Calculated properties

compound  symmetry  case  method  result  measured
O9 Si4 Tl2  #176  -  r2SCAN+rVV10  volumetric mass density 5.97 g/cm3; energy relative to competing phases 18 meV per atom; cohesive energy Ec 5.91 eV/atom  -
Ba4 Li2 O12 Si4 Te1  #121  -  DFT-r2SCAN  volumetric mass density 3.82 g/cm3; energy relative to competing phases 36 meV per atom; cohesive energy Ec 5.86 eV/atom  -
Fe3 Ge1 Mn1 Te2  #194  -  DFT-r2SCAN  volumetric mass density 7.12 g/cm3; energy relative to competing phases 148 meV per atom; cohesive energy Ec 3.76 eV/atom; total DOS at the Fermi energy 0.41 per eV per atom  -
Ru3Pt  R-3m  -  DFT-r2SCAN  volumetric mass density 14.81 g/cm3; energy relative to competing phases 32 meV per atom; total DOS at the Fermi energy 1.09 per eV per atom  -
Fe1 Mn2 Rh4 Sb1  #141  -  DFT-r2SCAN  volumetric mass density 9.90 g/cm3; energy relative to competing phases 23 meV per atom; cohesive energy Ec 4.86 eV/atom; total DOS at the Fermi energy 0.28 per eV per atom  -
Mo1 N8 Ti7  #123  -  DFT-r2SCAN  volumetric mass density 5.89 g/cm3; energy relative to competing phases 46 meV per atom; cohesive energy Ec 6.52 eV/atom; total DOS at the Fermi energy 0.43 per eV per atom  -
Cu1 Gd1 Ge24 H1 P5 Si32  #1  -  DFT-r2SCAN  volumetric mass density 3.77 g/cm3; energy relative to competing phases 88 meV per atom; cohesive energy Ec 4.21 eV/atom  -
B6 H1 La1  #123  -  DFT-r2SCAN  volumetric mass density 4.56 g/cm3; cohesive energy Ec 5.78 eV/atom; total DOS at the Fermi energy 0.071 per eV per atom  -
Al1 Fe6 Si1  #225  -  DFT-r2SCAN  volumetric mass density 6.84 g/cm3; energy relative to competing phases 15 meV per atom; cohesive energy Ec 4.72 eV/atom; total DOS at the Fermi energy 0.41 per eV per atom  -
Pb1 Te32 Zn31  #6  -  r2SCAN+rVV10  volumetric mass density 5.75 g/cm3; energy relative to competing phases 23 meV per atom; cohesive energy Ec 2.63 eV/atom  -
As1 Cd1 Se1 Y1  #12  -  r2SCAN+rVV10  volumetric mass density 5.59 g/cm3; energy relative to competing phases 51 meV per atom; cohesive energy Ec 4.09 eV/atom  -
Ag2ZnAlF7  Imma  -  DFT-r2SCAN  volumetric mass density 5.28 g/cm3; energy relative to competing phases 1 meV per atom; cohesive energy Ec 4.08 eV/atom  -
C1 Lu4 N16 Si9 Sr2  #8  -  DFT-r2SCAN  volumetric mass density 5.74 g/cm3; energy relative to competing phases 50 meV per atom; cohesive energy Ec 6.04 eV/atom  -
Hf4 N4 Sn3 Zr2  #187  no spin  DFT-r2SCAN  volumetric mass density 10.48 g/cm3; cohesive energy Ec 6.30 eV/atom; total DOS at the Fermi energy 0.237 per eV per atom  -
Mg5PdCd4Si10P20  I-4  -  DFT-r2SCAN  volumetric mass density 3.17 g/cm3; energy relative to competing phases 23 meV per atom  -
Ge1 Rh1 Ru1 Te3  #4  -  r2SCAN+rVV10  volumetric mass density 8.67 g/cm3; energy relative to competing phases 173 meV per atom; cohesive energy Ec 4.32 eV/atom; total DOS at the Fermi energy 0.48 per eV per atom  -
Co8 Ge1  #12  -  DFT-r2SCAN  volumetric mass density 8.98 g/cm3; energy relative to competing phases 64 meV per atom; cohesive energy Ec 4.59 eV/atom; total DOS at the Fermi energy 0.67 per eV per atom  -
Cs2ZnZrSe4  Fddd  -  r2SCAN+rVV10  volumetric mass density 4.36 g/cm3; energy relative to competing phases 36 meV per atom; cohesive energy Ec 3.90 eV/atom  -
Ir8 Li9 Pt2 Te20  #164  -  r2SCAN+rVV10  volumetric mass density 8.85 g/cm3; energy relative to competing phases 64 meV per atom; cohesive energy Ec 4.10 eV/atom; total DOS at the Fermi energy 0.18 per eV per atom  -
Li6Cu4MgZn4Si5S20  I-4  -  DFT-r2SCAN  volumetric mass density 3.02 g/cm3; energy relative to competing phases 15 meV per atom; cohesive energy Ec 3.87 eV/atom  -
barium telluride  #164  -  r2SCAN+rVV10  volumetric mass density 5.10 g/cm3; energy relative to competing phases 34 meV per atom; cohesive energy Ec 4.44 eV/atom  BaTe (Fm-3m): cohesive energy 707 kJ/mol, or 3.66 eV per atom (heats of formation); BaTe (phase not stated): density 5.13 g/cm³ (cubic)
La2 N13 Na1 Y11  #123  -  DFT-r2SCAN  volumetric mass density 5.52 g/cm3; energy relative to competing phases 39 meV per atom; cohesive energy Ec 6.10 eV/atom; total DOS at the Fermi energy 0.05 per eV per atom  -
B4 Co4 La6 Li1 Na1 Zn2  #99  -  r2SCAN+rVV10  volumetric mass density 5.75 g/cm3; energy relative to competing phases 17 meV per atom; cohesive energy Ec 4.57 eV/atom; total DOS at the Fermi energy 0.58 per eV per atom  -
Li2InTe2  P-3m1  -  DFT-r2SCAN  volumetric mass density 4.85 g/cm3; energy relative to competing phases 141 meV per atom; cohesive energy Ec 2.79 eV/atom; total DOS at the Fermi energy 0.36 per eV per atom  -
Ni4 V1 Zr1  #216  -  DFT-r2SCAN  volumetric mass density 8.12 g/cm3; energy relative to competing phases 58 meV per atom; cohesive energy Ec 5.13 eV/atom; total DOS at the Fermi energy 0.61 per eV per atom  -
Ag1 Cr2 O4  #227  -  DFT-r2SCAN  volumetric mass density 5.82 g/cm3; energy relative to competing phases 109 meV per atom; cohesive energy Ec 4.81 eV/atom; total DOS at the Fermi energy 0.50 per eV per atom  -
BaSnF4  P4/nmm  -  r2SCAN+rVV10  volumetric mass density 5.47 g/cm3; energy relative to competing phases -39 meV per atom; cohesive energy Ec 4.90 eV/atom  density 5.15 g/cm³ (tetragonal, X-ray density)
K3 Po3 Si1  #15  -  r2SCAN+rVV10  volumetric mass density 4.79 g/cm3; energy relative to competing phases -22 meV per atom; cohesive energy Ec 2.91 eV/atom  -
Hf1 Te1 V1  #129  -  r2SCAN+rVV10  volumetric mass density 8.91 g/cm3; energy relative to competing phases 97 meV per atom; cohesive energy Ec 5.15 eV/atom; total DOS at the Fermi energy 0.31 per eV per atom  -
I2 Mn10 Pd33 Rh1  #38  -  DFT-r2SCAN  volumetric mass density 10.07 g/cm3; energy relative to competing phases 33 meV per atom; total DOS at the Fermi energy 0.82 per eV per atom  -
Al1 Si3 Ti2  #38  -  DFT-r2SCAN  volumetric mass density 3.94 g/cm3; energy relative to competing phases 7 meV per atom; cohesive energy Ec 5.05 eV/atom; total DOS at the Fermi energy 0.33 per eV per atom  -
O64 Ru1 Sn7 Zr24  #215  -  DFT-r2SCAN  volumetric mass density 6.40 g/cm3; energy relative to competing phases 59 meV per atom; cohesive energy Ec 6.79 eV/atom  -